DFT results

crystal & case & method & shortest Se–Hf distance among the neighbors of Se and of its initial site [angstrom] & Se–Hf stretching force constant for the nearest Hf among the neighbors of Se and of its initial site [eV/Å²] & interatomic distance from Se to its 2nd nearest Hf among the neighbours of Se and of its original site [angstrom] & spring constant for stretching between selenium and the 2nd closest hafnium atom adjacent to it or to its initial position [eV/Å²] & Se–Hf distance for the 3rd nearest Hf atom among the neighbors of Se and of its initial site [angstrom] & Se–Hf bond-stretching force constant (3rd closest Hf atom among the neighbours of Se and of its original site) [eV/Å²] \\
\hline
monoclinic HfO$_2$ & point defect Se$_{\mathrm{O}}$, threefold-coordinated O site, neutral, Se relaxed away from the lattice site & HSE06 & 2.44 & 13.3 & 2.45 & 12.0 & 2.65 & 5.0 \\